Calculated properties

Calculations on a shorted parallel-plate capacitor made of (0001)-oriented WZ AlN and (111)-oriented, titanium-terminated TiN electrodes (8 cation planes thick, rock-salt TiN strained to fit the film, abrupt single-domain model, with 1/3 N removed for each outermost cation at its top interface, polarized away from the top interface) with LDA on r²SCAN+rVV10 geometries (remark: not checked against measurements; includes any change in the interface's reconstruction) yield an energy change from the stoichiometric interface (relative to N2 at 0 K, uncorrected) of 3.88 eV per N removed.
Calculations on a shorted capacitor of wurtzite Al0.67Sc0.33N (0001) between Ru(0001) electrodes (8 cation planes thick, ordered alloy with zigzag chains of the rarer cation, hcp Ru strained to fit the film, abrupt single-domain model, with 1/3 N removed for each outermost cation at its top interface, polarized toward the top interface) with PBEsol with a finer k-mesh on r²SCAN+rVV10 geometries (remark: not checked against measurements; includes any change in the interface's reconstruction) yield an energy change from the stoichiometric interface (relative to N2 at 0 K, uncorrected) of 2.57 eV per N removed.